hexagonal La2O3 (P-3m1)
functional: r²SCAN
magnetization M: 0.00 Bohr magnetons per atom

Ba4CoFeN4 (barium cobalt iron nitride) (Pnma, No. 62)
functional: r²SCAN
magnetization M: 0.00 Bohr magnetons per atom

TiNbVAl (F-43m)
functional: r²SCAN
magnetization M: 0.25 Bohr magnetons per atom

ordered Sn0.375Ge0.625 (I4/mmm, No. 139)
functional: r²SCAN
magnetization M: 0.00 Bohr magnetons per atom

BaMnSc2S5 (barium manganese scandium sulfide) (P63/mmc, No. 194)
functional: r²SCAN
magnetization M: 0.00 Bohr magnetons per atom

CuFe(CO3)2 (C2, No. 5)
functional: r2SCAN+U+rVV10
magnetization M: 0.30 Bohr magnetons per atom

Zn3AlCrN4 (zinc aluminum chromium nitride) (P1, No. 1)
functional: r²SCAN
remark: the magnetic order is undecided
magnetization M: 0.12 Bohr magnetons per atom

KTi(CN2)2 (P-3m1, No. 164)
functional: r²SCAN
remark: the magnetic order is undecided
magnetization M: 0.12 Bohr magnetons per atom

intermetallic TaFe2Rh (P4/mmm, No. 123)
functional: r²SCAN
magnetization M: 0.00 Bohr magnetons per atom

LuIrO4 (lutetium iridium oxide) (P21/c, No. 14)
functional: HSE06
magnetization M: 0.00 Bohr magnetons per atom

Fe2SBr2 (Cmcm, No. 63)
functional: r2SCAN+rVV10
magnetization M: 0.00 Bohr magnetons per atom

Au2InSn2Si3 (gold indium tin silicide) (P63/mmc, No. 194)
functional: r²SCAN
magnetization M: 0.00 Bohr magnetons per atom

Rh4SbTe3 (Cmcm, No. 63)
functional: r²SCAN
magnetization M: 0.00 Bohr magnetons per atom

SrCa2H6 (Pnma)
functional: r²SCAN
magnetization M: 0.00 Bohr magnetons per atom

intermetallic Ru3Au5 (P4/mmm, No. 123)
functional: r²SCAN
remark: the magnetic order is undecided
magnetization M: 0.20 Bohr magnetons per atom

NaVSe2 (sodium vanadium selenide) (R-3m, No. 166)
functional: r2SCAN+rVV10
remark: the magnetic order is undecided
magnetization M: 0.50 Bohr magnetons per atom

NiCoSe4 (nickel cobalt selenide) (P2/m, No. 10)
functional: r²SCAN
magnetization M: 0.17 Bohr magnetons per atom

CoTa2S6 (cobalt tantalum sulfide) (R-3m, No. 166)
functional: r2SCAN+rVV10
remark: the magnetic order is undecided
magnetization M: 0.02 Bohr magnetons per atom

ordered CuTe0.2S0.8 (I4/mmm, No. 139)
functional: r2SCAN+rVV10
magnetization M: 0.00 Bohr magnetons per atom

FeN (iron nitride) (F-43m, No. 216)
functional: r²SCAN
magnetization M: 0.00 Bohr magnetons per atom

SrFeN (strontium iron nitride) (Cmcm, No. 63)
functional: r²SCAN
magnetization M: 0.00 Bohr magnetons per atom

Lu6CdSnO12 (lutetium cadmium tin oxide) (R3, No. 146)
functional: HSE06
magnetization M: 0.00 Bohr magnetons per atom

Al3O4(OH) (Cc, No. 9)
functional: r²SCAN
magnetization M: 0.00 Bohr magnetons per atom

Zr2WB4N (R-3m)
functional: r²SCAN
magnetization M: 0.00 Bohr magnetons per atom

ZrNb2O6 (P42/mnm)
functional: HSE06
magnetization M: 0.00 Bohr magnetons per atom

Pd3InAs3 (palladium indium arsenide) (Pc, No. 7)
functional: r2SCAN+rVV10
magnetization M: 0.00 Bohr magnetons per atom

Na2BaMgI6 (sodium barium magnesium iodide) (R3, No. 146)
functional: r²SCAN
magnetization M: 0.00 Bohr magnetons per atom

Ga2GeS (I-42d, No. 122)
functional: r2SCAN+rVV10
magnetization M: 0.00 Bohr magnetons per atom

Na3MoN3 (sodium molybdenum nitride) (Pc, No. 7)
functional: SCAN
magnetization M: 0.00 Bohr magnetons per atom

Mg5CrAs4 (R3m)
functional: r2SCAN+rVV10
magnetization M: 0.01 Bohr magnetons per atom

Cs2HgS2 (cesium mercury sulfide) (C2/m, No. 12)
functional: r2SCAN+rVV10
magnetization M: 0.00 Bohr magnetons per atom

anatase-type ZrO2
functional: r²SCAN
magnetization M: 0.00 Bohr magnetons per atom